aqueous [HfF(OH)3(H2O)3] complex, capped octahedral, singlet / ωB97M-V/SMD//B3LYP-D4 with 12 explicit outer waters / net intrinsic atomic orbital charge of the outer-sphere water molecules: -0.03 e
aqueous cleavage of the Ga-O bond of Ga(OH)2(H2O)-OIn(OH)2(H2O) (a cluster model of an oxide of In, Ga, Zn or Sn, such as IGZO or ITO) by oxalic acid, 3 additional explicit waters, etchant concentration 1 mol/L, via initial coordination of the entering group to the metal / PBE0-D3(BJ)/SMD//B3LYP-D4 (remark: this method missed its lab check; the metal has fewer neighbors than in many solids, so may react far more easily than its film; the metal may hold too few waters; ωB97M-V's barriers on metals are below measured ones; forms with a further bridge, which can be much lower, were left out) / Gibbs free energy of activation ΔG‡ at 25 °C for the greatest climb from the reactants or any previously reached minimum: 55.9 kJ mol⁻¹ / log10 of the per-bond transition state theory rate in s⁻¹ at 25 °C in 1 M etchant: 3.0
aqueous [Sn(C2O4)(OH)4]²⁻, octahedral, singlet, ligand bound by 2 carboxyl O; ligand, in any protonation state: oxalate / ωB97M-V/SMD//B3LYP-D4 with 12 explicit outer waters / net intrinsic atomic orbital charge of the outer-sphere water molecules: -0.49 e
a bilayer of α-In2Se3 (fourfold side down) on α-In2Se3 (fourfold side up) sliding from AcBbA BcCaB to AcBbA CaAbC stacking, at -2% biaxial strain, sites lettered from the bottom, anions in capitals / r²SCAN+rVV10 (remark: not checked against measurements) / magnitude of the electrostatic potential step across a lone α-In2Se3 layer on this lattice: 1.393 V / 2D stiffness coefficient C11 of a single layer: 85.7 N/m / 2D stiffness coefficient C12 of a single layer: 37.2 N/m
4H-SiC:Sn (P63mc, 0.781% of C sites, [Sn] = 3.8×10²⁰ cm⁻³), periodic array of neutral dopants, site beside 4 Si (hexagonal), at the undoped r2SCAN lattice, site symmetry 3m / r2SCAN (remark: not checked against measurements; another form is close in energy, and other methods may prefer it) / relative change in lattice parameter c on relaxing the cell: 0.314 % / lattice strain ε⊥c for an unconstrained cell: 0.296 % / fractional lattice constant change divided by dopant number density: 7.98 Å3 / calculated bandgap shift caused solely by the dopants' lattice strain: 0.000 eV
reaction Ir(EtCp)(cod)* + O* → Ir(cod)* + cyclo[C(CH2CH3)(O)CHCHCHCH]* on Ir(111) precovered with 5.0 O per nm², 1.61 nm² cell, cod: 1,5-cyclooctadiene / harmonic transition-state theory on optB88-vdW//rev-vdW-DF2 (remark: the same calculation in rev-vdW-DF2 missed its lab check on clean surfaces' barriers; only an estimate, as no saddle converged; may be too fast, as any rise to the separated fragments isn't counted; DFT didn't follow the whole path) / log10 of the forward reaction rate per site in s⁻¹ at unit coverages and 200 °C: -6.9 / log10 of the forward reaction rate per site in s⁻¹ at unit coverages and 300 °C: -3.4 / log10 of the forward reaction rate per site in s⁻¹ at unit coverages and 400 °C: -0.9
Si(111) with a monolayer of H (one on each outermost Si atom), etch step (*Si)3Si• + BCl3(g) → (*Si)3SiCl + BCl2(g) (the dangling bond taking Cl from BCl3), simulation cell of 1.15 nm² / RPBE//r²SCAN+rVV10 (remark: r2SCAN+rVV10 missed its lab check on barriers; semilocal DFT tends to lower or remove radicals' barriers) / ΔE‡ measured from the separated reactants: 1.20 eV / transition-state energy relative to the adsorbed products: 0.15 eV
isolated neutral Ti–Nb atom pair, lowest-lying state found, measured from the free-atom dissociation limit / scalar-relativistic Hartree-Fock (remark: not checked against measurements) / interaction energy at a separation of 1.2 Å: 46.91 eV / interaction energy at a separation of 1.3 Å: 30.16 eV / interaction energy at a separation of 1.4 Å: 19.17 eV / interaction energy at a separation of 1.5 Å: 12.44 eV / interaction energy at a separation of 1.6 Å: 8.431 eV / interaction energy at a separation of 1.8 Å: 4.608 eV
clean Si(001)-2×1, with its top layer of Ge, reaction P (adatom) + Ge (top layer) → P (top layer) + Ge (adatom) (incorporation of an adatom), 2.36 nm² cell / r²SCAN+rVV10 / ⟨r⟩ of the P–host bonds with P in the adatom position: 2.32 Å / mean P-host bond distance (P in the surface layer): 2.33 Å
CH3CH2OH on Ni(111) / detailed balance with unit sticking on optB88-vdW//rev-vdW-DF2 (remark: the same calculation in rev-vdW-DF2 missed its lab check on binding energies) / log10 k_des(200 °C) in s⁻¹: 9.1 / log10 k_des(300 °C) in s⁻¹: 10.3 / log10 k_des(400 °C) in s⁻¹: 11.1
Au in Fm-3m, Y on Au's site at the intrinsic stacking fault on (111) / r²SCAN (VASP) (remark: this method missed its lab check; no larger than its uncertainty) / change in fault energy per 1% of sites, estimated for a dilute random solid solution: 0.1 mJ/m²
reaction RuCp(CO)* → Ru(CO)* + (Cp)* on Ru(10-15) / optB88-vdW//rev-vdW-DF2 (remark: the same calculation in rev-vdW-DF2 missed its lab check) / activation energy (Ea) relative to the adsorbed reactant state: 0.81 eV